First-principles data

We ran DFT (r2SCAN) on orthorhombic SmIr2B2 (Fddd) and found that its absorptive part of the interband relative permittivity at 0.5 eV is 48, its absorptive part of the interband relative permittivity at 0.75 eV is 22, its absorptive part of the interband relative permittivity at 1 eV is 15, its absorptive part of the interband relative permittivity at 1.25 eV is 9.7, its absorptive part of the interband relative permittivity at 1.5 eV is 9.8 and its absorptive part of the interband relative permittivity at 2 eV is 11.

When monoclinic C6H8BrNO (P21/c) is calculated with r2SCAN+rVV10, the bulk modulus B0 is 17 GPa.

We ran r2SCAN shifted to the HSE06 gap on orthorhombic TlInMo2O8 (Pnma) and found that its RI (long-wavelength limit) is 2.00, its high-frequency relative permittivity is 4.01, its n at 589 nm is 2.06, its double refraction at long wavelengths is 0.028, its birefringence Δn at 589 nm is 0.030 and its Abbe number is 27.

We ran DFT (r2SCAN) on orthorhombic Ba6Si2Sb (Immm) and found that its average Bader volume per Ba atom is 37.0 Å3, its average Bader volume per Si atom is 39.2 Å3 and its average Bader volume per Sb atom is 64.8 Å3.

When monoclinic V2RuGe (P21/m) is calculated with DFT (r2SCAN), the orbital-resolved DOS at EF for V 3d (eV⁻¹ per V atom) is 0.95, the orbital-resolved DOS at EF for Ru 4d (eV⁻¹ per Ru atom) is 0.56, the orbital-resolved DOS at EF for Ge 4s (eV⁻¹ per Ge atom) is 0.012 and the orbital-resolved DOS at EF for Ge 4p (eV⁻¹ per Ge atom) is 0.074.

When hexagonal Mn5Si3 is calculated with DFT (r2SCAN) (remark: metallic, and in good metals electrons carry most of the heat), the B/G is 1.67, the longitudinal wave velocity is 6.69 km/s, the sound velocity vT (shear mode) is 3.86 km/s, the average sound velocity is 4.28 km/s, the Debye temperature TD is 547 K and the κL,min is 1.5 W/m-K.

We ran DFT (r2SCAN) on TbRh2Ge2 (I4/mmm) and found that its Drude plasma frequency is 4.06 eV, its Fermi velocity vF (rms) is 4.59 ×10⁵ m/s, its ρ·λ is 16.2 ×10⁻¹⁶ Ω m², its minimum plasma frequency is 3.41 eV, its largest principal plasma frequency is 5.11 eV and its ρλ product along the best axis is 11.2 ×10⁻¹⁶ Ω m².

When tetragonal HfZr2Pt (P4/mmm) is calculated with DFT (r2SCAN), the absorptive part of the interband relative permittivity at 0.5 eV is 74, the absorptive part of the interband relative permittivity at 0.75 eV is 57, the absorptive part of the interband relative permittivity at 1 eV is 39, the absorptive part of the interband relative permittivity at 1.25 eV is 35, the absorptive part of the interband relative permittivity at 1.5 eV is 34 and the absorptive part of the interband relative permittivity at 2 eV is 26.

When orthorhombic Ca3SiH2 (Cmcm) is calculated with DFT (r2SCAN), the energy offset between the first and second valence bands is 0.17 eV.

We ran r2SCAN+rVV10 shifted to the HSE06 gap on tetragonal BaMn2Sb2 (I4/mmm) and found that its calculated absorption onset energy minus bandgap is 0.31 eV, its absorption threshold for vertical transitions at α = 10 μm⁻¹ is 1.52 eV, its coefficient of direct absorption for 589 nm light is 23 per μm and its ideal solar cell efficiency for a 0.5 μm thick absorber with direct absorption only is 20.2 %.

When monoclinic LiUSb2S6 (P21/c) is calculated with r2SCAN+rVV10, the average net Bader charge per Li atom is 0.90 e, the average net Bader charge per U atom is 2.17 e, the average net Bader charge per Sb atom is 1.32 e and the average net Bader charge per S atom is -0.95 e.

We ran DFT (r2SCAN) on orthorhombic CuBSe2 (Pna21) and found that its calculated Eg (direct) is 2.13 eV.